Q: What does HSE06 on r²SCAN+rVV10 geometries give for monoclinic ZrO2, space group P21/c (-1% biaxial strain relative to the polar phase's (011) plane, lowest-energy orientation for this phase) (remark: not checked against measurements)?
A: The calculated energy band gap is 5.5 eV.

Q: What does transition-state theory on rev-vdW-DF2//r²SCAN+rVV10 give for the reaction Si3H8(g) → Si2H5* + SiH3* (dissociative adsorption) at the two atoms of the upper terrace's last dimer (bare Si and bare Si) on otherwise hydrogen-covered silicon (001)-(2×1) surface with SB steps in the rebonded configuration (lateral cell area of 4.73 nm²) (remark: r2SCAN+rVV10 missed its lab check on barriers)?
A: The log₁₀ of the first-order rate constant for reaction from the adsorbed state, in s⁻¹, at 800 °C is 9.7 and the log₁₀ of the first-order rate constant for reaction from the adsorbed state, in s⁻¹, at 1000 °C is 10.1.

Task: estimate the LAK + Boltzmann transport with a constant mean free path result for SnNb3S6 [P63/mcm] (r2SCAN structure) (remark: the same calculation in r2SCAN missed its lab check; so anisotropic that a polycrystal's value can lie far from the mean; numerically unsure, as it hardly conducts in one direction).
Answer: ordinary Hall coefficient for B ∥ a and ω_cτ ≪ 1 at 295 K (R_H < 0 for electrons) 14.6 ×10⁻¹⁰ m³/C, ordinary weak-field Hall coefficient at 295 K with the field along the c axis (negative for electron-like carriers) 16.0 ×10⁻¹⁰ m³/C and orientationally averaged weak-field ordinary Hall coefficient at 295 K 15.1 ×10⁻¹⁰ m³/C

Task: estimate the r²SCAN-D4//rev-vdW-DF2 result for the sublimation 1/4 Cu4(C3F5O2)4(s) → CuC3F5O2(g) (C3F5O2 has SMILES O=C([O-])C(F)(F)C(F)(F)F) (disordered molecular crystal modeled as ordered, space group P-1, 2 formula units in the primitive cell) (remark: the same calculation in rev-vdW-DF2 missed its lab check on differences between like compounds; the crystal's bond lengths may be wrong, to judge by measurements).
Answer: electronic energy change on sublimation (no vibrational terms) 287.1 kJ/mol and subl. enthalpy (298 K) 279.9 kJ/mol